Simulation summary

formula & system & method & remark & ZPE correction to the diffusion activation energy [eV] \\
\hline
one chlorine atom introduced into the amorphous TiN structure & averaged over the simulated samples & r2SCAN & not checked against measurements; the glass itself settled at a site, which makes this unsure; a most stable site has a host atom moved to another place, and a lower one may have been missed; one hop may have a higher saddle; an unconverged hop may be higher; a site's energy may be too low, if the glass itself settled; the chain of hops may not join up in DFT; a learned potential made the glass & 0.00 \\